DFT results

Crystal, Method, Remark, Result, measured
"interface of ZnTe with CdSe, (001) orientation, at the in-plane lattice constant of GaSb", HSE06+SOC, -, conduction band lineup (CdSe measured from ZnTe) -1.35 eV; valence band lineup (ZnTe measured from CdSe) 0.777 eV; calculated band gap of ZnTe 1.96 eV; calculated band gap of CdSe 1.39 eV, "the interface of ZnTe with CdSe: conduction band offset 1.35 eV (ZnTe's edge is the higher, film), valence band offset 0.64 eV (in size)"
C2/m CuNbO3(110) on Fm-3m KBr(100), r2SCAN+rVV10 with HSE06 band edges, -, valence band lineup (CuNbO₃ measured from KBr) 1.15 eV; conduction band lineup (CuNbO₃ measured from KBr) -2.12 eV, -
"interface of Na₀.₅K₀.₅NbO₃ with SrZrO₃, (001) orientation, at the in-plane lattice constant of SrSnO₃", a dielectric-dependent hybrid+SOC, this method failed a lab check: barrier for electrons, conduction band lineup (SrZrO3 measured from Na0.5K0.5NbO3) 2.35 eV, -
"film of tetragonal PbTiO₃ (100) on KrF₂ (112), fit 2", r2SCAN+rVV10 with HSE06 band edges, -, valence band lineup (PbTiO₃ measured from KrF₂) 1.07 eV; conduction band lineup (PbTiO₃ measured from KrF₂) -0.721 eV, -
Al (100) grown on ThOTe (001), r2SCAN+rVV10, -, shortest interatomic distance across the interface 2.97 Å; interfacial dipole energy -0.377 eV, -
Ta₃Ca gate on a-HfO₂, r2SCAN with HSE06 band edges, a learned potential made the glass; doubtful, hole Schottky barrier 4.51 eV, -
Ra (110) grown on BaSnO₃ (110), r2SCAN+rVV10, this method failed a lab check: work of separation, work of separation W_sep 2.11 J/m², -
film of TiO₂ (101) [P4₂/mnm] on GeS (100), r2SCAN+rVV10 with HSE06 band edges, -, valence band lineup (TiO₂ measured from GeS) -2.56 eV; conduction band lineup (TiO₂ measured from GeS) -0.877 eV, -
"ZrGe (110) grown on NdPt₂ (110), fit 4", r2SCAN+rVV10, -, work of separation W_sep 2.73 J/m²; shortest interatomic distance across the interface 2.41 Å; V_CPD 0.158 eV, -
Ca₄Bi₂O (001) grown on Ca₃SnO (100), r2SCAN+rVV10, -, work of separation W_sep 0.849 J/m²; shortest interatomic distance across the interface 2.20 Å; interfacial dipole energy 0.425 eV, -
ZnS0.375Te0.625/InP on InP(110), HSE06+SOC, -, valence band lineup (ZnS₀.₃₇₅Te₀.₆₂₅ measured from InP) 0.118 eV; calculated band gap of ZnS₀.₃₇₅Te₀.₆₂₅ 1.79 eV; calculated band gap of InP 1.38 eV, -
Nb₃B₄ (001) grown on IrGe₄ (101̄1), r2SCAN+rVV10, -, work of separation W_sep 3.45 J/m²; shortest interatomic distance across the interface 2.53 Å; V_CPD -0.306 eV, -
hexagonal Co (0001) grown on Au (111), r2SCAN+rVV10, -, work of separation W_sep 3.00 J/m²; shortest interatomic distance across the interface 2.51 Å; V_CPD -0.316 eV, -
interface between VSi₂ and InGaP₂ (001), r2SCAN with HSE06 band edges, this method failed a lab check: a barrier's change between two contacts on one III–V crystal; this method failed a lab check: a barrier's change between two nitrides or other such compounds on Si or Ge, electron Schottky barrier 0.704 eV; hole Schottky barrier 1.03 eV, -
SrCl₂ (111) grown on MoSe₂ (0001), r2SCAN+rVV10, -, work of separation W_sep 0.202 J/m²; shortest interatomic distance across the interface 3.34 Å; interfacial dipole energy 0.0858 eV, -
"interface of Ge₀.₇₅Si₀.₂₅ with Ge₀.₅Si₀.₅, (001) orientation, at the in-plane lattice constant of Ge", HSE06+SOC, -, conduction band lineup (Ge0.5Si0.5 measured from Ge0.75Si0.25) -0.258 eV; valence band lineup (Ge0.75Si0.25 measured from Ge0.5Si0.5) 0.138 eV; calculated band gap of Ge0.75Si0.25 0.788 eV; calculated band gap of Ge0.5Si0.5 0.668 eV, -